Relaxed structures from a DFT study of Zn on Ga's site at the Ga core of the Lomer edge dislocation in GaP (F-43m)

They can include metastable forms and reference structures, such as a clean host or a free molecule. Learned potentials proposed many of the starting structures, and made any amorphous part.

The defect in the dipole's cell (Ga279P280Zn, charge -1), relaxed in r2SCAN:
560
Lattice="19.1433 -19.3605 -1.9294 19.1434 19.3605 1.9258 0 0 15.4207" pbc="T T T"
Ga 19.17 -17.305 -0.004
P 17.366 -15.869 -0.002
P 21.183 -15.922 -0.003
Ga 19.654 -11.771 -0.001
Ga 23.492 -11.81 -0.003
Ga 15.907 -11.669 -0.001
Ga 12.145 -11.505 -0.002
P 25.492 -10.46 -0.002
P 21.592 -10.389 -0.002
P 10.208 -10.253 -0.002
P 14.076 -10.259 -0.001
P 17.818 -10.335 -0.001
Ga 8.293 -6.413 0
Ga 12.114 -6.409 -0.002
Ga 15.867 -6.307 -0.001
Ga 19.589 -6.22 -0.002
Ga 23.449 -6.21 -0.003
Ga 27.38 -6.128 -0.003
Ga 31.327 -6.127 -0.003
P 10.204 -5.156 -0.003
P 6.462 -5.026 -0.002
P 13.953 -5.021 -0.001
P 17.655 -4.838 -0.002
P 21.467 -4.828 -0.002
P 25.354 -4.771 -0.003
P 33.349 -4.771 -0.003
P 29.352 -4.657 -0.003
Ga 8.982 -1.188 -0.006
Ga 11.406 -1.185 -0.004
Ga 5.304 -0.826 -0.023
Ga 15.082 -0.787 -0.002
Ga 1.474 -0.718 -0.007
Ga 18.941 -0.713 -0.002
Ga 22.828 -0.67 -0.002
Ga 35.877 -0.67 -0.005
Ga 26.781 -0.575 -0.003
Ga 31.924 -0.575 -0.003
P 18.788 -18.649 1.926
Ga 21.395 -14.559 1.925
Ga 17.584 -14.509 1.926
P 23.405 -13.205 1.925
P 19.543 -13.14 1.926
P 15.836 -12.995 1.926
Ga 10.207 -8.963 1.927
Ga 14.065 -8.965 1.926
Ga 17.82 -8.994 1.926
Ga 21.596 -8.999 1.925
Ga 25.484 -9.029 1.925
P 8.274 -7.705 1.928
P 12.14 -7.701 1.926
P 15.945 -7.623 1.927
P 19.688 -7.59 1.926
P 23.53 -7.614 1.925
P 27.418 -7.565 1.925
Ga 10.202 -3.877 1.925
Ga 6.571 -3.717 1.924
Ga 13.83 -3.711 1.926
Ga 17.459 -3.48 1.926
Ga 21.282 -3.452 1.926
Ga 25.222 -3.373 1.925
Ga 33.484 -3.372 1.924
Ga 29.355 -3.224 1.925
P 8.445 -2.428 1.925
P 11.958 -2.423 1.925
P 4.912 -2.132 1.931
P 15.492 -2.125 1.926
P 19.281 -2.064 1.926
P 23.142 -2.033 1.926
P 35.56 -2.033 1.924
P 27.152 -1.928 1.925
P 31.552 -1.928 1.925
Ga 7.843 1.815 1.918
Ga 12.549 1.834 1.925
Ga 3.881 2.001 1.92
Ga 16.527 2.013 1.925
Ga 20.388 2.059 1.926
Ga 24.174 2.119 1.925
Ga 34.529 2.118 1.924
Ga 27.701 2.575 1.925
Ga 31.002 2.574 1.925
P 10.21 2.983 1.925
P 5.984 3.327 1.925
P 14.424 3.329 1.926
P 18.373 3.44 1.926
P 22.193 3.492 1.926
P 25.758 3.771 1.925
P 32.945 3.77 1.924
P 29.351 4.12 1.925
Ga 8.269 7.408 1.926
Ga 12.151 7.416 1.928
Ga 16.068 7.555 1.926
Ga 19.904 7.59 1.926
Ga 23.65 7.693 1.925
Ga 27.412 7.856 1.925
P 10.208 8.88 1.927
P 14.069 8.905 1.927
P 17.966 8.971 1.926
P 21.738 9.025 1.925
P 25.481 9.101 1.924
Ga 19.967 13.137 1.928
Ga 23.686 13.056 1.926
Ga 16.115 13.154 1.926
P 18.091 14.534 1.924
P 21.893 14.514 1.928
Ga 19.17 -17.305 3.856
P 17.366 -15.869 3.854
P 21.183 -15.922 3.854
Ga 19.654 -11.772 3.852
Ga 23.492 -11.811 3.854
Ga 15.907 -11.669 3.854
Ga 12.147 -11.507 3.854
P 25.492 -10.46 3.853
P 21.592 -10.389 3.853
P 10.209 -10.256 3.854
P 14.077 -10.259 3.854
P 17.819 -10.335 3.853
Ga 8.293 -6.413 3.854
Ga 12.115 -6.41 3.854
Ga 15.866 -6.307 3.854
Ga 19.588 -6.221 3.854
Ga 23.448 -6.21 3.853
Ga 27.38 -6.128 3.853
Ga 31.326 -6.127 3.853
P 10.204 -5.156 3.855
P 6.458 -5.025 3.854
P 13.951 -5.02 3.854
P 17.654 -4.838 3.854
P 21.467 -4.828 3.853
P 25.354 -4.772 3.853
P 33.349 -4.771 3.852
P 29.352 -4.657 3.853
Ga 8.986 -1.193 3.856
Ga 11.409 -1.187 3.854
Ga 5.316 -0.802 3.855
Ga 15.082 -0.788 3.854
Ga 1.47 -0.719 3.856
Ga 18.941 -0.713 3.854
Ga 22.828 -0.67 3.853
Ga 35.875 -0.671 3.852
Ga 26.781 -0.575 3.853
Ga 31.924 -0.575 3.852
P 7.416 0.511 3.855
P 12.983 0.517 3.854
P 3.516 0.664 3.855
P 16.892 0.666 3.853
P 20.768 0.713 3.853
P 24.656 0.785 3.853
P 34.047 0.784 3.852
P 28.231 1.294 3.852
P 30.472 1.293 3.852
Ga 10.209 4.444 3.854
Ga 6.148 4.704 3.855
Ga 14.263 4.713 3.854
Ga 18.162 4.807 3.853
Ga 21.975 4.853 3.853
Ga 25.659 5.094 3.852
Ga 33.043 5.092 3.852
Ga 29.351 5.368 3.852
P 8.247 5.965 3.855
P 12.168 5.97 3.854
P 16.152 6.158 3.853
P 20.015 6.22 3.853
P 23.722 6.366 3.852
P 27.418 6.572 3.852
P 31.285 6.571 3.852
Ga 10.209 10.324 3.854
Ga 14.078 10.337 3.854
Ga 17.961 10.36 3.855
Ga 21.735 10.365 3.853
Ga 25.49 10.395 3.853
P 16.03 11.748 3.854
P 23.611 11.735 3.852
P 12.142 11.797 3.854
P 19.865 11.766 3.854
Ga 18.278 15.908 3.853
Ga 22.093 15.872 3.853
P 20.274 17.294 3.852
P 18.789 -18.65 5.783
Ga 21.393 -14.555 5.782
Ga 17.584 -14.509 5.782
P 23.405 -13.204 5.78
P 19.541 -13.138 5.779
P 15.836 -12.995 5.781
Ga 10.207 -8.963 5.781
Ga 14.066 -8.965 5.782
Ga 17.821 -8.996 5.781
Ga 21.596 -9.001 5.781
Ga 25.484 -9.03 5.781
P 8.275 -7.706 5.781
P 12.14 -7.702 5.782
P 15.946 -7.624 5.781
P 19.688 -7.59 5.781
P 23.53 -7.615 5.78
P 27.418 -7.565 5.78
Ga 10.201 -3.877 5.784
Ga 6.571 -3.718 5.784
Ga 13.83 -3.711 5.782
Ga 17.459 -3.48 5.781
Ga 21.282 -3.452 5.781
Ga 25.222 -3.373 5.78
Ga 33.484 -3.372 5.78
Ga 29.355 -3.224 5.78
P 8.445 -2.428 5.786
P 11.958 -2.423 5.784
P 4.912 -2.132 5.779
P 15.491 -2.125 5.782
P 19.281 -2.064 5.781
P 23.142 -2.033 5.781
P 35.56 -2.033 5.78
P 27.152 -1.928 5.78
P 31.552 -1.928 5.78
Ga 7.843 1.815 5.793
Ga 12.549 1.834 5.783
Ga 3.88 2.001 5.79
Ga 16.527 2.013 5.781
Ga 20.387 2.059 5.781
Ga 24.174 2.119 5.781
Ga 34.529 2.118 5.78
Ga 27.701 2.575 5.78
Ga 31.001 2.574 5.78
P 10.21 2.983 5.784
P 5.984 3.326 5.784
P 14.424 3.329 5.782
P 18.373 3.44 5.781
P 22.192 3.492 5.781
P 25.758 3.771 5.78
P 32.944 3.77 5.78
P 29.351 4.121 5.78
Ga 8.269 7.408 5.783
Ga 12.15 7.416 5.781
Ga 16.066 7.553 5.781
Ga 19.903 7.588 5.781
Ga 23.65 7.691 5.78
Ga 27.412 7.855 5.78
P 10.208 8.88 5.782
P 14.069 8.905 5.781
P 17.965 8.969 5.781
P 21.738 9.023 5.78
P 25.481 9.099 5.78
Ga 19.966 13.136 5.781
Ga 23.686 13.05 5.78
Ga 16.113 13.152 5.782
P 18.09 14.533 5.781
P 21.897 14.516 5.781
Ga 19.174 -17.304 7.713
P 17.366 -15.87 7.709
P 21.183 -15.919 7.703
Ga 19.655 -11.774 7.709
Ga 23.492 -11.812 7.709
Ga 15.907 -11.67 7.709
Ga 12.146 -11.505 7.71
P 25.493 -10.461 7.708
P 21.593 -10.39 7.708
P 10.208 -10.254 7.71
P 14.077 -10.259 7.709
P 17.82 -10.336 7.709
Ga 8.293 -6.413 7.708
Ga 12.115 -6.409 7.71
Ga 15.868 -6.308 7.709
Ga 19.589 -6.221 7.709
Ga 23.449 -6.211 7.708
Ga 27.38 -6.128 7.708
Ga 31.327 -6.127 7.708
P 10.204 -5.157 7.712
P 6.462 -5.026 7.71
P 13.953 -5.022 7.709
P 17.655 -4.839 7.709
P 21.467 -4.828 7.708
P 25.354 -4.772 7.708
P 33.349 -4.771 7.708
P 29.352 -4.657 7.708
Ga 8.982 -1.188 7.718
Ga 11.405 -1.184 7.712
Ga 5.304 -0.826 7.732
Ga 15.081 -0.787 7.71
Ga 1.474 -0.718 7.718
Ga 18.941 -0.713 7.709
Ga 22.828 -0.67 7.708
Ga 35.877 -0.67 7.709
Ga 26.781 -0.575 7.708
Ga 31.924 -0.575 7.708
P 7.41 0.513 7.723
P 12.984 0.517 7.711
P 3.517 0.66 7.715
P 16.892 0.666 7.709
P 20.768 0.712 7.708
P 24.656 0.785 7.708
P 34.047 0.784 7.707
P 28.231 1.294 7.708
P 30.472 1.293 7.708
Ga 10.217 4.451 7.71
Ga 6.148 4.702 7.718
Ga 14.265 4.713 7.71
Ga 18.163 4.807 7.709
Ga 21.976 4.853 7.709
Ga 25.659 5.094 7.708
Ga 33.043 5.092 7.708
Ga 29.351 5.368 7.708
P 8.248 5.964 7.71
P 12.173 5.974 7.707
P 16.154 6.158 7.709
P 20.016 6.22 7.709
P 23.722 6.366 7.708
P 27.418 6.572 7.708
P 31.285 6.571 7.708
Ga 10.209 10.324 7.71
Ga 14.078 10.336 7.709
Ga 17.961 10.36 7.708
Ga 21.735 10.365 7.708
Ga 25.49 10.395 7.708
P 16.03 11.748 7.71
P 23.611 11.734 7.708
P 12.142 11.796 7.709
P 19.865 11.765 7.707
Ga 18.278 15.908 7.71
Ga 22.093 15.872 7.709
P 20.274 17.294 7.71
P 18.789 -18.654 9.636
Ga 21.395 -14.562 9.636
Ga 17.584 -14.509 9.636
P 23.406 -13.207 9.636
P 19.544 -13.141 9.636
P 15.837 -12.995 9.637
Ga 10.205 -8.96 9.637
Ga 14.065 -8.965 9.637
Ga 17.821 -8.996 9.636
Ga 21.597 -9.001 9.636
Ga 25.485 -9.03 9.636
P 8.273 -7.701 9.638
P 12.14 -7.702 9.637
P 15.946 -7.624 9.637
P 19.689 -7.59 9.636
P 23.53 -7.615 9.636
P 27.418 -7.565 9.635
Ga 10.196 -3.871 9.639
Ga 6.551 -3.698 9.632
Ga 13.832 -3.712 9.636
Ga 17.459 -3.48 9.636
Ga 21.282 -3.452 9.636
Ga 25.222 -3.373 9.635
Ga 33.486 -3.371 9.635
Ga 29.355 -3.224 9.635
P 8.442 -2.424 9.646
P 11.96 -2.426 9.636
P 15.492 -2.125 9.637
P 19.282 -2.064 9.636
P 23.143 -2.033 9.636
P 35.56 -2.034 9.636
P 27.152 -1.928 9.636
P 31.552 -1.928 9.635
Ga 12.551 1.838 9.638
Ga 16.528 2.014 9.637
Ga 20.388 2.059 9.636
Ga 24.174 2.119 9.636
Ga 34.53 2.118 9.635
Ga 27.701 2.575 9.635
Ga 31.001 2.574 9.636
P 10.224 2.992 9.632
P 5.986 3.321 9.639
P 14.428 3.33 9.637
P 18.375 3.44 9.637
P 22.193 3.492 9.636
P 25.758 3.771 9.636
P 32.944 3.77 9.635
P 29.351 4.12 9.636
Ga 8.27 7.407 9.638
Ga 12.151 7.416 9.637
Ga 16.068 7.555 9.637
Ga 19.904 7.59 9.636
Ga 23.651 7.693 9.636
Ga 27.412 7.857 9.636
P 10.209 8.88 9.637
P 14.07 8.905 9.637
P 17.966 8.971 9.637
P 21.739 9.025 9.637
P 25.481 9.102 9.636
Ga 19.967 13.137 9.633
Ga 23.686 13.055 9.635
Ga 16.114 13.154 9.637
P 18.091 14.534 9.638
P 21.892 14.513 9.634
P 4.903 -2.125 9.655
Ga 7.867 1.824 9.658
Ga 3.873 1.989 9.664
Ga 19.174 -17.304 11.56
P 17.366 -15.87 11.564
P 21.183 -15.919 11.569
Ga 19.655 -11.774 11.563
Ga 23.492 -11.812 11.562
Ga 15.907 -11.67 11.564
Ga 12.146 -11.505 11.564
P 25.493 -10.461 11.563
P 21.593 -10.39 11.563
P 10.208 -10.254 11.564
P 14.077 -10.259 11.564
P 17.82 -10.336 11.564
Ga 8.287 -6.404 11.565
Ga 12.114 -6.408 11.564
Ga 15.867 -6.307 11.564
Ga 19.589 -6.221 11.563
Ga 23.449 -6.211 11.563
Ga 27.38 -6.128 11.563
Ga 31.328 -6.126 11.563
P 10.204 -5.156 11.565
P 6.459 -5.013 11.564
P 13.953 -5.021 11.564
P 17.655 -4.839 11.564
P 21.467 -4.828 11.563
P 25.355 -4.772 11.563
P 33.35 -4.771 11.563
P 29.353 -4.657 11.563
Ga 8.986 -1.162 11.567
Ga 11.407 -1.187 11.563
Zn 5.357 -0.783 11.566
Ga 15.081 -0.785 11.564
Ga 1.502 -0.693 11.565
Ga 18.942 -0.713 11.564
Ga 22.828 -0.67 11.563
Ga 35.879 -0.666 11.562
Ga 26.781 -0.575 11.563
Ga 31.925 -0.575 11.563
P 7.433 0.542 11.567
P 12.985 0.517 11.564
P 3.53 0.649 11.565
P 16.893 0.666 11.564
P 20.769 0.712 11.564
P 24.655 0.785 11.564
P 34.046 0.784 11.562
P 28.23 1.294 11.563
P 30.471 1.292 11.563
Ga 10.219 4.448 11.565
Ga 6.15 4.699 11.565
Ga 14.267 4.714 11.565
Ga 18.164 4.808 11.564
Ga 21.976 4.854 11.564
Ga 25.659 5.094 11.563
Ga 33.043 5.092 11.563
Ga 29.351 5.368 11.563
P 8.25 5.963 11.565
P 12.174 5.974 11.565
P 16.155 6.159 11.565
P 20.017 6.221 11.564
P 23.722 6.367 11.563
P 27.418 6.572 11.563
P 31.285 6.572 11.563
Ga 10.21 10.324 11.565
Ga 14.079 10.337 11.565
Ga 17.965 10.364 11.565
Ga 21.737 10.369 11.564
Ga 25.489 10.399 11.564
P 16.031 11.749 11.565
P 23.611 11.74 11.565
P 12.143 11.797 11.565
P 19.869 11.772 11.565
Ga 18.286 15.915 11.566
Ga 22.115 15.887 11.55
P 20.279 17.296 11.57
P 18.789 -18.65 13.49
Ga 21.393 -14.555 13.49
Ga 17.584 -14.509 13.491
P 23.405 -13.204 13.492
P 19.541 -13.137 13.494
P 15.836 -12.995 13.492
Ga 10.205 -8.96 13.492
Ga 14.065 -8.965 13.492
Ga 17.821 -8.996 13.491
Ga 21.596 -9 13.491
Ga 25.485 -9.03 13.49
P 8.273 -7.701 13.491
P 12.14 -7.701 13.492
P 15.945 -7.623 13.492
P 19.688 -7.59 13.491
P 23.53 -7.615 13.491
P 27.418 -7.565 13.491
Ga 10.197 -3.872 13.49
Ga 6.551 -3.698 13.496
Ga 13.831 -3.712 13.492
Ga 17.459 -3.48 13.491
Ga 21.282 -3.452 13.491
Ga 25.222 -3.373 13.49
Ga 33.487 -3.371 13.49
Ga 29.355 -3.224 13.49
P 8.442 -2.424 13.486
P 11.96 -2.426 13.492
P 4.903 -2.125 13.476
P 15.492 -2.125 13.491
P 19.282 -2.064 13.491
P 23.143 -2.033 13.491
P 35.561 -2.033 13.489
P 27.152 -1.928 13.49
P 31.553 -1.928 13.49
Ga 7.87 1.826 13.474
Ga 12.552 1.838 13.491
Ga 3.873 1.991 13.467
Ga 16.529 2.014 13.491
Ga 20.388 2.059 13.491
Ga 24.174 2.119 13.491
Ga 34.53 2.118 13.489
Ga 27.701 2.575 13.49
Ga 31.001 2.574 13.49
P 10.225 2.993 13.498
P 5.987 3.321 13.492
P 14.429 3.33 13.492
P 18.375 3.44 13.492
P 22.193 3.492 13.491
P 25.758 3.771 13.491
P 32.944 3.77 13.49
P 29.351 4.12 13.49
Ga 8.271 7.407 13.492
Ga 12.151 7.416 13.492
Ga 16.068 7.556 13.492
Ga 19.905 7.591 13.492
Ga 23.65 7.694 13.491
Ga 27.412 7.857 13.491
P 10.209 8.88 13.492
P 14.07 8.906 13.492
P 17.967 8.972 13.492
P 21.739 9.026 13.491
P 25.481 9.102 13.491
Ga 19.978 13.148 13.492
Ga 23.686 13.065 13.491
Ga 16.117 13.156 13.492
P 18.093 14.536 13.492
P 21.9 14.532 13.491
P 7.411 0.513 15.409
P 12.984 0.517 15.418
P 3.517 0.661 15.415
P 16.892 0.666 15.419
P 20.769 0.712 15.419
P 24.656 0.785 15.419
P 34.047 0.784 15.417
P 28.231 1.294 15.418
P 30.472 1.293 15.418
Ga 10.217 4.451 15.42
Ga 6.148 4.703 15.413
Ga 14.266 4.714 15.419
Ga 18.163 4.808 15.419
Ga 21.976 4.854 15.419
Ga 25.659 5.094 15.418
Ga 33.043 5.093 15.417
Ga 29.351 5.368 15.418
P 8.249 5.965 15.42
P 12.173 5.974 15.422
P 16.154 6.159 15.419
P 20.016 6.221 15.419
P 23.722 6.367 15.418
P 27.418 6.572 15.418
P 31.284 6.572 15.418
Ga 10.21 10.324 15.42
Ga 14.079 10.337 15.42
Ga 17.964 10.364 15.419
Ga 21.737 10.369 15.418
Ga 25.489 10.399 15.418
P 16.031 11.749 15.419
P 23.611 11.74 15.417
P 12.143 11.797 15.42
P 19.868 11.771 15.418
Ga 18.287 15.915 15.418
Ga 22.115 15.887 15.432
P 20.28 17.296 15.412
